First-principles data

gaseous RuCp(dmpd), name: (cyclopentadienyl)(2,4-dimethylpentadienyl)ruthenium
functional: B2GP-PLYP-D3(BJ)//ωB97X-D3(BJ)
remark: not checked against measurements; the ion is at best metastable
adiabatic electron affinity (the anion is rearranged): -0.63 eV
anion vertical detachment energy (the anion is rearranged): 1.23 eV

gaseous SnMe3(OH), name: hydroxotrimethyltin
functional: PBE0-D3(BJ)//ωB97X-D3(BJ)
remark: not checked against measurements; the ion is at best metastable
adiabatic electron affinity: -0.35 eV
anion vertical detachment energy: 1.05 eV

gaseous HfCp, name: (cyclopentadienyl)hafnium
functional: r2SCAN-D4//ωB97X-D3(BJ)
remark: not checked against measurements; more diffuse functions might bind the anion more
adiabatic electron affinity: 0.54 eV
anion vertical detachment energy: 0.49 eV

gaseous ZnMe(OiPr), name: isopropoxo(methyl)zinc
functional: PBE0-D3(BJ)//ωB97X-D3(BJ)
remark: not checked against measurements; the ion is at best metastable
adiabatic electron affinity: -0.15 eV
anion vertical detachment energy: 0.96 eV

gaseous SiCl2Br2, name: dibromodichlorosilane
functional: r2SCAN-D4//ωB97X-D3(BJ)
remark: not checked against measurements
adiabatic electron affinity: 1.25 eV
anion vertical detachment energy: 2.91 eV

gaseous CS, name: carbon monosulfide
functional: r2SCAN-D4//ωB97X-D3(BJ)
remark: not checked against measurements
adiabatic electron affinity: 0.32 eV
anion vertical detachment energy: 0.44 eV

gaseous C5Me5, name: pentamethylcyclopentadienyl radical
functional: PBE0-D3(BJ)//ωB97X-D3(BJ)
remark: this method's mean absolute error is over its lab check's limit
adiabatic electron affinity: 1.20 eV

gaseous SiCp, name: (cyclopentadienyl)silicon
functional: ωB97M-V//ωB97X-D3(BJ)
remark: not checked against measurements; a ground state's spin is unsure
adiabatic electron affinity (the anion is rearranged): 0.67 eV
anion vertical detachment energy (the anion is rearranged): 1.45 eV

gaseous TiMeCl, name: chloro(methyl)titanium
functional: r2SCAN-D4//ωB97X-D3(BJ)
remark: not checked against measurements; a ground state's spin is unsure
adiabatic electron affinity: 0.77 eV
anion vertical detachment energy: 0.88 eV

gaseous SiF3(OSiH3), name: trifluoro(siloxy)silane
functional: r2SCAN-D4//ωB97X-D3(BJ)
remark: not checked against measurements; the ion is at best metastable
adiabatic electron affinity: -0.31 eV
anion vertical detachment energy: 2.18 eV

gaseous Ti(NH2)2(NMe2), name: diamido(dimethylamido)titanium
functional: B2GP-PLYP-D3(BJ)//ωB97X-D3(BJ)
remark: not checked against measurements; a ground state's spin is unsure; the ion is at best metastable
adiabatic electron affinity: -0.20 eV
anion vertical detachment energy: 0.12 eV

gaseous CH3SiCl2SiCl2CH2
functional: ωB97M-V//ωB97X-D3(BJ)
remark: not checked against measurements
adiabatic electron affinity: 2.31 eV